First-principles data

At the MACE-MPA-0 (machine-learned potential) level, strontium stannate [Imma] shows a ΔE (vs. Pm-3m phase) of -40.54 meV/atom.
At the PET-OMat-S (machine-learned potential) level, cesium lead chloride [Amm2] shows a ΔE (vs. Pm-3m phase) of -11.45 meV/atom.
At the LDA level, bismuth [P6_3/mmc] (remark: doubtful) shows a ΔE (vs. Pm-3m phase) of 69.38 meV/atom.
At the rigid-ion Morse (force field) level, calcium stannate [R3m] shows a ΔE (vs. Pm-3m phase) of -0.18 meV/atom.
According to LDA, antimony [Im-3m] (remark: doubtful: it includes the strain energy of another functional's geometry) has a ΔE (vs. Pm-3m phase) of 180.6 meV/atom.
At the LDA level, PbZrO3 [Amm2] shows a ΔE (vs. Pm-3m phase) of -32.43 meV/atom.
At the PBE0 level, cubic PbHfO3 [Pm-3m] (started as Pmmm) (remark: doubtful: it includes the strain energy of another functional's geometry) shows a ΔE (vs. Pm-3m phase) of 0.06 meV/atom.
According to LDA, lithium niobate [P4/mbm] (remark: doubtful: it includes the strain energy of another functional's geometry) has a ΔE (vs. Pm-3m phase) of -76.43 meV/atom.
According to LDA, rubidium fluoride [P6_3/mmc] (remark: doubtful: it includes the strain energy of another functional's geometry) has a ΔE (vs. Pm-3m phase) of 0.49 meV/atom.
At the PBE level, cubic barium zirconate [Pm-3m] (initially R3m) (remark: doubtful: it includes the strain energy of another functional's geometry) shows a ΔE (vs. Pm-3m phase) of -0.03 meV/atom.
According to PBEsol, T1-phase NaNbO3 [Cmcm] has a ΔE (vs. Pm-3m phase) of -16.80 meV/atom.
According to TPSS, tetragonal perovskite PTO has a ΔE (vs. Pm-3m phase) of -7.95 meV/atom.
At the PW91 level, hexagonal yttrium orthoaluminate (remark: doubtful: it includes the strain energy of another functional's geometry) shows a ΔE (vs. Pm-3m phase) of -52.28 meV/atom.
At the RPBE level, zinc-blende GaSb [F-43m] shows a ΔE (vs. Pm-3m phase) of -357.6 meV/atom.
At the rigid-ion Morse (force field) level, SZO [Amm2] shows a ΔE (vs. Pm-3m phase) of 0.00 meV/atom.
At the WC level, tin [Pmmn] (remark: doubtful: it includes the strain energy of another functional's geometry) shows a ΔE (vs. Pm-3m phase) of -38.53 meV/atom.
According to optB88-vdW, tetragonal perovskite potassium niobate has a ΔE (vs. Pm-3m phase) of -4.26 meV/atom.
According to MACE-MPA-0 (machine-learned potential), LAO [Imma] has a ΔE (vs. Pm-3m phase) of -6.93 meV/atom.
According to MACE-MPA-0 (machine-learned potential), lanthanum ferrite [R-3c] has a ΔE (vs. Pm-3m phase) of -90.30 meV/atom.
According to MACE-MPA-0 (machine-learned potential), STO [R3m] has a ΔE (vs. Pm-3m phase) of -1.83 meV/atom.
At the r²SCAN+rVV10 level, cubic perovskite BTO (relaxed from Pmmm) shows a ΔE (vs. Pm-3m phase) of 0.03 meV/atom.
At the PET-MAD-S 1.6 (machine-learned potential) level, β-tin Si [I41/amd] shows a ΔE (vs. Pm-3m phase) of -1.46 meV/atom.
According to PBEsol, hexagonal tungsten(VI) oxide [P6/mmm] has a ΔE (vs. Pm-3m phase) of 0.10 meV/atom.
According to PBEsol, orthorhombic barium metaplumbate (initially C2/m) has a ΔE (vs. Pm-3m phase) of -25.72 meV/atom.
According to MACE-MPA-0 (machine-learned potential), cubic perovskite AlBiO3 [Pm-3m] (initially R-3m) has a ΔE (vs. Pm-3m phase) of 0.01 meV/atom.
At the r2SCAN level, β-cesium lead triiodide (remark: doubtful: it includes the strain energy of another functional's geometry) shows a ΔE (vs. Pm-3m phase) of -20.22 meV/atom.
At the LDA level, cesium lead fluoride [Amm2] (remark: doubtful: it includes the strain energy of another functional's geometry) shows a ΔE (vs. Pm-3m phase) of -10.86 meV/atom.
According to LDA, arsenic [P6_3/mmc] has a ΔE (vs. Pm-3m phase) of 164.4 meV/atom.
According to PBEsol, ZrSnO3 [Pm-3m] (relaxed from Pmmm) has a ΔE (vs. Pm-3m phase) of 0.00 meV/atom.
At the WC level, cubic perovskite calcium zirconate (Cmmm symmetry prior to relaxation) (remark: doubtful: it includes the strain energy of another functional's geometry) shows a ΔE (vs. Pm-3m phase) of -0.01 meV/atom.
According to WC, AgRbF3 [Pm-3m] (Cmmm symmetry prior to relaxation) (remark: doubtful: it includes the strain energy of another functional's geometry) has a ΔE (vs. Pm-3m phase) of 0.29 meV/atom.
At the PBEsol level, YF3 [Pm-3m] (started as R32) shows a ΔE (vs. Pm-3m phase) of 0.00 meV/atom.